First-principles data

FeRh₄CuGa₂ (P4/mmm); PBEsol; DOS near EF (about ±0.2 eV): 0.486 states/eV per atom; spin polarization near EF: -5.89 %; highest spin moment of any atom: 3.157 μB